DFT results

Within DFT-HSE06, La3CTe2 in C2/c is found to have a calculated band gap of 0.0 eV.